Relaxed structures from a DFT study of the gas-phase oxidative addition Ir(hfac)(CO) + H2O → IrH(hfac)(OH)(CO); hfac: hexafluoroacetylacetonate

They can include metastable forms and fragments. Learned potentials proposed many of the starting structures.

A free molecule (6 C, 6 F, 3 H, 1 Ir and 4 O atoms, singlet), relaxed in ωB97X-D3(BJ):
20
pbc="F F F"
Ir 1.657 1.124 0.258
C 3.142 1.64 -0.724
O 4.04 1.971 -1.339
H 0.864 2.155 -0.555
O 2.397 1.926 1.855
H 1.694 1.966 2.519
O 0.954 -0.117 -1.259
C -0.132 -0.742 -1.209
C -1.08 -0.779 -0.169
H -1.977 -1.377 -0.311
C -0.908 -0.122 1.047
O 0.051 0.616 1.423
C -1.987 -0.274 2.141
F -1.447 -0.814 3.243
F -2.483 0.93 2.461
F -3.006 -1.053 1.752
C -0.393 -1.573 -2.487
F -1.566 -2.221 -2.445
F 0.579 -2.483 -2.643
F -0.399 -0.772 -3.56

The reactants' complex (6 C, 6 F, 3 H, 1 Ir and 4 O atoms, singlet), relaxed in ωB97X-D3(BJ):
20
pbc="F F F"
Ir -0.117 0.094 1.889
C 0.248 -0.852 3.409
O 0.476 -1.429 4.377
O 0.582 -1.366 0.733
C 0.633 -1.307 -0.524
C 0.232 -0.263 -1.378
H 0.359 -0.399 -2.449
C -0.317 0.932 -0.922
O -0.547 1.278 0.278
C -0.728 2.013 -1.939
F -2.046 2.259 -1.842
F -0.466 1.662 -3.205
F -0.076 3.159 -1.683
C 1.228 -2.591 -1.138
F 1.283 -2.535 -2.479
F 0.482 -3.654 -0.801
F 2.472 -2.79 -0.681
O -0.895 1.777 2.908
H -1.019 2.444 2.211
H -1.783 1.568 3.236
